r2SCAN ΔSCF run on GaN, Ca_{Ga}-Sc_{Ga} pair, charge -1, atom: Sc with 4 N at 2.00 to 2.09 Å, part of the defect (remark: such values missed their lab check, which had only other elements) finished: ΔEB(Sc 2p) relative to Sc_Ga (q = 0) = -0.65 eV, initial-state contribution to the Sc 2p core-level shift relative to substitutional Sc on the Ga site in charge state 0 = -0.65 eV, Sc 2p XPS shift due to final-state effects (referenced to scandium substituting for gallium in the 0 charge state) = 0.00 eV
HSE06 ΔSCF on r2SCAN geometries run on 4H-SiC in P63mc, C_{Si}-Sc_{Si} pair, 4H polytype, charge -1, on the Si site with 4 C at 1.88 to 1.89 Å, atom: Sc with 4 C at 2.10 to 2.15 Å, part of the defect (remark: such values missed their lab check, which had only other elements) finished: ΔEB(Sc 2p) relative to Sc_Si (q = -1) = -0.05 eV